PET-OMAD-S (machine-learned potential) gives LaAgZn2 (Pnma) a bulk modulus B of 70 GPa.

optPBE-vdW gives neutral H at an interstitial site in MgCrPd6 (P4/mmm, no. 123) (32-atom host supercell, chemical potentials taken from the elemental phases) (remark: doubtful: it includes the strain energy of another functional's geometry) a formation energy of 0.10 eV.

MACE-MPA-0 (machine-learned potential) gives a neutral Mo-on-W antisite defect in NbW2Mo3 (Cmmm, no. 65) (36-atom host supercell, chemical potentials taken from the elemental phases) a formation energy of -0.03 eV.

MACE-MPA-0 (machine-learned potential) predicts that SrZn2Al5 (Immm) has a formation energy per atom of -0.16 eV/atom.

PBEsol+D3 gives the (010) surface of SrTeO4 (P2/c) (18.1 Å film) an E_vac − E_CBM of 3.49 eV.

r²SCAN gives the (10-10) surface of BaRh2Sn (P63/mmc) (7.9 Å film) an average distance from each atom to its closest neighbor of 2.689 Å, a slab thickness between the outermost nuclei of 6.707 Å and a shortest interatomic distance of 2.579 Å.

DD-RSH-CAM predicts that Cd6SSeTe4 (P3m1, no. 156) has a calculated maximum gap around the Fermi energy of 1.358 eV and a calculated ε(lowest unoccupied) − ε(highest occupied) of 1.358 eV.

GGA-PBEsol predicts that Ni substituting for Al in GdAlO3 perovskite (Pnma) (1 in 8) has a lattice parameter a of 5.351 Å, a unit-cell edge length b of 7.412 Å, a c lattice constant of 5.227 Å, an avg. dopant–NN distance (6 neighbors) of 1.944 Å and a change in cell volume per atom of 0.556 %.

HSE06 predicts that a (110)-oriented Zr3FeN surface (Cmcm, no. 63) (film thickness 6.2 Å) (remark: doubtful: it includes the strain energy of another functional's geometry) has a surface energy of 2.15 J/m^2.

GGA-PBEsol gives a (110)-oriented GdPtSi surface (I41md, no. 109) (film thickness 11.6 Å) a density of states within about 0.2 eV of the Fermi energy of 0.649 states/eV per atom, a spin polarization near the Fermi level of -4.28 % and a max. atomic spin moment ms of 6.997 μ_B.

vdW-DF-cx predicts that the (110) surface of Zr8N2O3 (C2/m) (11.0 Å film) has a work function of 2.55 eV.

r²SCAN predicts that a (110)-oriented La4YGa5 surface (P4/mmm, no. 123) (film thickness 7.8 Å) has a density of states within about 0.2 eV of the Fermi energy of 1.036 states/eV per atom.

HSE06 gives Ca substituting for Ba in Ba6HfO8 (Fm-3m, no. 225) (1 in every 12 substituted) a calculated maximum gap around the Fermi energy of 3.810 eV and a calculated ε(lowest unoccupied) − ε(highest occupied) of 3.810 eV.

SCAN+rVV10 predicts that a 2D sheet of γ-indium monoselenide (R3m, no. 160) (2 ML) has a conduction-band effective mass of 0.17 m₀.

LDA predicts that a (11-20)-oriented NaHgF3 surface (R3c, no. 161) (film thickness 8.8 Å) has a calculated band gap of 1.99 eV.

r²SCAN gives Ga substituting for Al in MnAlF5 (Cmcm, no. 63) (1 in every 6 substituted) a calculated maximum gap around the Fermi energy of 3.545 eV and a calculated ε(lowest unoccupied) − ε(highest occupied) of 3.545 eV.